Calculated properties

transition-state theory on CCSD(T)//PBE0-D3(BJ) gives the gas-phase reaction SiCl3(NiPr2) → SiCl3(NHiPr) + propene (remark: not checked against measurements) a decadic logarithm of k∞ in s⁻¹ at a temperature of 200 °C of -18.0, a decadic logarithm of k∞ in s⁻¹ at a temperature of 300 °C of -12.4 and a decadic logarithm of k∞ in s⁻¹ at a temperature of 400 °C of -8.5.
transition-state theory on ωB97M-V//PBE0-D3(BJ) gives the gas-phase reaction SiH3(NiPr2) → SiH2 + HNiPr2 (remark: not checked against measurements) a decadic logarithm of k∞ in s⁻¹ at a temperature of 200 °C of -17.5, a decadic logarithm of k∞ in s⁻¹ at a temperature of 300 °C of -12.1 and a decadic logarithm of k∞ in s⁻¹ at a temperature of 400 °C of -8.3.
transition-state theory on ωB97M(2)//PBE0-D3(BJ) predicts that the gas-phase reaction Ti(C5Me5)(OiPr)3 → Ti(C5Me5)(OH)(OiPr)2 + propene (remark: not checked against measurements) has a decadic logarithm of k∞ in s⁻¹ at a temperature of 200 °C of -14.5, a decadic logarithm of k∞ in s⁻¹ at a temperature of 300 °C of -9.6 and a decadic logarithm of k∞ in s⁻¹ at a temperature of 400 °C of -6.1.
transition-state theory on PBE0-D3(BJ) predicts that the gas-phase reaction InCl2(OEt) → InHCl2 + MeCHO (remark: not checked against measurements) has a decadic logarithm of k∞ in s⁻¹ at a temperature of 200 °C of 0.2, a decadic logarithm of k∞ in s⁻¹ at a temperature of 300 °C of 2.5 and a decadic logarithm of k∞ in s⁻¹ at a temperature of 400 °C of 4.1.
transition-state theory on r2SCAN-D4//PBE0-D3(BJ) gives the gas-phase reaction SnMe3(OiPr) → SnHMe3 + Me2CO (remark: not checked against measurements) a decadic logarithm of k∞ in s⁻¹ at a temperature of 200 °C of -7.2, a decadic logarithm of k∞ in s⁻¹ at a temperature of 300 °C of -3.7 and a decadic logarithm of k∞ in s⁻¹ at a temperature of 400 °C of -1.2.
transition-state theory on CCSD(T)//PBE0-D3(BJ) predicts that the gas-phase reaction Ba(OEt)2 → Ba(OH)(OEt) + C2H4 (remark: not checked against measurements) has a decadic logarithm of k∞ in s⁻¹ at a temperature of 200 °C of -14.1, a decadic logarithm of k∞ in s⁻¹ at a temperature of 300 °C of -9.3 and a decadic logarithm of k∞ in s⁻¹ at a temperature of 400 °C of -5.9.
transition-state theory on r2SCAN-D4//PBE0-D3(BJ) gives the gas-phase reaction Ti(tBu)4 → TiH(tBu)3 + Me2C=CH2 (remark: not checked against measurements) a decadic logarithm of k∞ in s⁻¹ at a temperature of 200 °C of -4.6, a decadic logarithm of k∞ in s⁻¹ at a temperature of 300 °C of -1.5 and a decadic logarithm of k∞ in s⁻¹ at a temperature of 400 °C of 0.7.
transition-state theory on r2SCAN-D4//PBE0-D3(BJ) gives the gas-phase reaction Sc(NiPr2)3 → ScH(NiPr2)2 + iPrN=CMe2 (remark: not checked against measurements; the saddle lies below the separated products) a decadic logarithm of k∞ in s⁻¹ at a temperature of 200 °C of 2.6, a decadic logarithm of k∞ in s⁻¹ at a temperature of 300 °C of 5.6 and a decadic logarithm of k∞ in s⁻¹ at a temperature of 400 °C of 6.8.
transition-state theory on CCSD(T)//PBE0-D3(BJ) gives the gas-phase reaction Si(NHEt)(OMe)3 → Si(NH2)(OMe)3 + C2H4 (remark: not checked against measurements) a decadic logarithm of k∞ in s⁻¹ at a temperature of 200 °C of -20.3, a decadic logarithm of k∞ in s⁻¹ at a temperature of 300 °C of -14.4 and a decadic logarithm of k∞ in s⁻¹ at a temperature of 400 °C of -10.3.
transition-state theory on r2SCAN-D4//PBE0-D3(BJ) gives the gas-phase reaction GeMe3(NHiPr) → GeMe3(NH2) + propene (remark: not checked against measurements) a decadic logarithm of k∞ in s⁻¹ at a temperature of 200 °C of -15.5, a decadic logarithm of k∞ in s⁻¹ at a temperature of 300 °C of -10.5 and a decadic logarithm of k∞ in s⁻¹ at a temperature of 400 °C of -7.0.
transition-state theory on CCSD(T)//PBE0-D3(BJ) gives the gas-phase reaction AlMe2(tBu) → AlHMe2 + Me2C=CH2 (remark: not checked against measurements) a decadic logarithm of k∞ in s⁻¹ at a temperature of 200 °C of -2.7, a decadic logarithm of k∞ in s⁻¹ at a temperature of 300 °C of -0.1 and a decadic logarithm of k∞ in s⁻¹ at a temperature of 400 °C of 1.8.
transition-state theory on r2SCAN-D4//PBE0-D3(BJ) predicts that the gas-phase reaction In(OtBu) → In(OH) + Me2C=CH2 (remark: not checked against measurements) has a decadic logarithm of k∞ in s⁻¹ at a temperature of 200 °C of -13.0, a decadic logarithm of k∞ in s⁻¹ at a temperature of 300 °C of -8.3 and a decadic logarithm of k∞ in s⁻¹ at a temperature of 400 °C of -5.0.
transition-state theory on ωB97M(2)//PBE0-D3(BJ) predicts that the gas-phase reaction AsH2Et → AsH3 + C2H4 (remark: not checked against measurements) has a decadic logarithm of k∞ in s⁻¹ at a temperature of 200 °C of -17.4, a decadic logarithm of k∞ in s⁻¹ at a temperature of 300 °C of -12.0 and a decadic logarithm of k∞ in s⁻¹ at a temperature of 400 °C of -8.1.
transition-state theory on ωB97M-V//PBE0-D3(BJ) gives the gas-phase reaction Cu(NEtMe) → Cu(NHMe) + C2H4 (remark: not checked against measurements; the program warned about an electronic state) a decadic logarithm of k∞ in s⁻¹ at a temperature of 200 °C of -13.0, a decadic logarithm of k∞ in s⁻¹ at a temperature of 300 °C of -8.4 and a decadic logarithm of k∞ in s⁻¹ at a temperature of 400 °C of -5.2.
transition-state theory on r2SCAN-D4//PBE0-D3(BJ) predicts that the gas-phase reaction GaCl2(NHEt) → GaHCl2 + HN=CHMe (remark: not checked against measurements) has a decadic logarithm of k∞ in s⁻¹ at a temperature of 200 °C of -3.7, a decadic logarithm of k∞ in s⁻¹ at a temperature of 300 °C of -0.8 and a decadic logarithm of k∞ in s⁻¹ at a temperature of 400 °C of 1.3.
transition-state theory on PBE0-D3(BJ) predicts that the gas-phase reaction Zr(vinyl)Cl3 → ZrHCl3 + C2H2 (remark: not checked against measurements; the saddle lies below the separated products) has a decadic logarithm of k∞ in s⁻¹ at a temperature of 200 °C of -7.1, a decadic logarithm of k∞ in s⁻¹ at a temperature of 300 °C of -3.6 and a decadic logarithm of k∞ in s⁻¹ at a temperature of 400 °C of -1.0.
transition-state theory on ωB97M(2)//PBE0-D3(BJ) predicts that the gas-phase reaction BMe2(NEtMe) → BMe2(NHMe) + C2H4 (remark: not checked against measurements) has a decadic logarithm of k∞ in s⁻¹ at a temperature of 200 °C of -25.0, a decadic logarithm of k∞ in s⁻¹ at a temperature of 300 °C of -18.2 and a decadic logarithm of k∞ in s⁻¹ at a temperature of 400 °C of -13.5.
transition-state theory on ωB97M(2)//PBE0-D3(BJ) gives the gas-phase reaction SnH3(NCO) → SnH2 + HNCO (remark: not checked against measurements) a decadic logarithm of k∞ in s⁻¹ at a temperature of 200 °C of -11.6, a decadic logarithm of k∞ in s⁻¹ at a temperature of 300 °C of -7.2 and a decadic logarithm of k∞ in s⁻¹ at a temperature of 400 °C of -4.1.
transition-state theory on CCSD(T)//ωB97M-V predicts that the gas-phase reaction CrO2Et2 → CrO2HEt + C2H4 (remark: not checked against measurements) has a decadic logarithm of k∞ in s⁻¹ at a temperature of 200 °C of -0.9, a decadic logarithm of k∞ in s⁻¹ at a temperature of 300 °C of 1.6 and a decadic logarithm of k∞ in s⁻¹ at a temperature of 400 °C of 3.4.
transition-state theory on ωB97M(2)//PBE0-D3(BJ) gives the gas-phase reaction Pb(OEt)4 → PbH(OEt)3 + MeCHO (remark: not checked against measurements) a decadic logarithm of k∞ in s⁻¹ at a temperature of 200 °C of -7.7, a decadic logarithm of k∞ in s⁻¹ at a temperature of 300 °C of -4.0 and a decadic logarithm of k∞ in s⁻¹ at a temperature of 400 °C of -1.4.
transition-state theory on ωB97M-V//PBE0-D3(BJ) predicts that the gas-phase reaction Si(NMe2)3(NEt2) → SiH(NMe2)3 + EtN=CHMe (remark: not checked against measurements) has a decadic logarithm of k∞ in s⁻¹ at a temperature of 200 °C of -22.0, a decadic logarithm of k∞ in s⁻¹ at a temperature of 300 °C of -15.9 and a decadic logarithm of k∞ in s⁻¹ at a temperature of 400 °C of -11.6.
transition-state theory on CCSD(T)//PBE0-D3(BJ) gives the gas-phase reaction Se(NEt2)2 → Se(NHEt)(NEt2) + C2H4 (remark: not checked against measurements) a decadic logarithm of k∞ in s⁻¹ at a temperature of 200 °C of -16.1, a decadic logarithm of k∞ in s⁻¹ at a temperature of 300 °C of -10.9 and a decadic logarithm of k∞ in s⁻¹ at a temperature of 400 °C of -7.3.
transition-state theory on ωB97M(2)//PBE0-D3(BJ) gives the gas-phase reaction ZrCl3(OMe) → ZrHCl3 + HCHO (remark: not checked against measurements; the saddle lies below the separated products) a decadic logarithm of k∞ in s⁻¹ at a temperature of 200 °C of -14.5, a decadic logarithm of k∞ in s⁻¹ at a temperature of 300 °C of -9.5 and a decadic logarithm of k∞ in s⁻¹ at a temperature of 400 °C of -6.0.
transition-state theory on CCSD(T)//PBE0-D3(BJ) predicts that the gas-phase reaction InH2(iBu) → InH3 + Me2C=CH2 (remark: not checked against measurements) has a decadic logarithm of k∞ in s⁻¹ at a temperature of 200 °C of -1.7, a decadic logarithm of k∞ in s⁻¹ at a temperature of 300 °C of 0.9 and a decadic logarithm of k∞ in s⁻¹ at a temperature of 400 °C of 2.7.